SOGGA run on CoNi6Sn in P4/mmm finished: reflectivity R(λ = 589 nm) = 66.72 %, index of refraction n for 589 nm light = 2.244, Im(ñ) at 589 nm = 4.056, index of refraction n for 193 nm light = 1.278, Im(ñ) at 193 nm = 2.030
WC run on NbTaZr in P3m1, -3.6% biaxial strain in the (0001) plane finished: reflectivity R(λ = 589 nm) = 59.88 %, index of refraction n for 589 nm light = 2.747, Im(ñ) at 589 nm = 3.654, index of refraction n for 193 nm light = 0.929, Im(ñ) at 193 nm = 2.734
GGA-PBEsol run on CoPt2Ni3Si6 in P4mm, +1% uniaxial strain along [110] finished: reflectivity R(λ = 589 nm) = 50.45 %, index of refraction n for 589 nm light = 3.524, Im(ñ) at 589 nm = 2.825, index of refraction n for 193 nm light = 1.857, Im(ñ) at 193 nm = 2.521
revTPSS run on MoReS4 in P-6m2 finished: reflectivity R(λ = 589 nm) = 37.46 %, index of refraction n for 589 nm light = 3.987, Im(ñ) at 589 nm = 0.793, index of refraction n for 193 nm light = 1.746, Im(ñ) at 193 nm = 2.362
r²SCAN run on RuP in Pnma, at 8 GPa finished: reflectivity R(λ = 589 nm) = 45.58 %, index of refraction n for 589 nm light = 4.074, Im(ñ) at 589 nm = 2.049, index of refraction n for 193 nm light = 2.701, Im(ñ) at 193 nm = 2.503
HSE06+BSE run on GeMgO4Zn in Cm finished: reflectivity R(λ = 589 nm) = 10.37 %, index of refraction n for 589 nm light = 1.950
mBJ run on O6Pd3Zn in Cmmm finished: reflectivity R(λ = 589 nm) = 37.16 %, index of refraction n for 589 nm light = 4.021, Im(ñ) at 589 nm = 0.620, index of refraction n for 193 nm light = 1.467, Im(ñ) at 193 nm = 1.423
GGA-PBEsol run on Ag2OSnTe3Zn in Cm finished: reflectivity R(λ = 589 nm) = 29.91 %, index of refraction n for 589 nm light = 2.999, Im(ñ) at 589 nm = 1.059, index of refraction n for 193 nm light = 1.429, Im(ñ) at 193 nm = 2.083
GGA-PBEsol run on Ge2MoSi4Ta2 in C2, at 6 GPa finished: reflectivity R(λ = 589 nm) = 51.01 %, index of refraction n for 589 nm light = 4.941, Im(ñ) at 589 nm = 2.246, index of refraction n for 193 nm light = 2.037, Im(ñ) at 193 nm = 3.513
GGA-PBEsol run on Si2WZr2 in P4/mbm, +2.4% biaxial strain in the (001) plane finished: reflectivity R(λ = 589 nm) = 48.30 %, Im(ñ) at 589 nm = 2.594, index of refraction n for 193 nm light = 2.127, Im(ñ) at 193 nm = 2.578
GGA-PBEsol run on GeIr in Pnma, at 9 GPa finished: reflectivity R(λ = 589 nm) = 42.30 %, index of refraction n for 589 nm light = 3.934, Im(ñ) at 589 nm = 1.712, index of refraction n for 193 nm light = 2.563, Im(ñ) at 193 nm = 2.558
GGA-PBEsol run on Co2Ga2IrMn2Pd in P-4m2 finished: reflectivity R(λ = 589 nm) = 52.10 %, index of refraction n for 193 nm light = 1.619, Im(ñ) at 193 nm = 1.813